Crystal & Space group & Case & Functional & Ionization potential [eV] \\
\hline
In$_2$Tl$_3$I$_5$(110) slab & C2/m & 9.2 Å film & MS-B86bl & 5.1 \\